Computed values

* m-HfO₂, substitutional Si on the Hf site (Si_{Hf}), spin-polarized, total moment 1 μB at charge state -1 and 0 μB at charge state -2: HISS mass-weighted lattice relaxation ΔQ between the -1 and -2 charge states 1.98 amu^½ Å, largest atom displacement on changing charge state, -1/-2 0.13 angstrom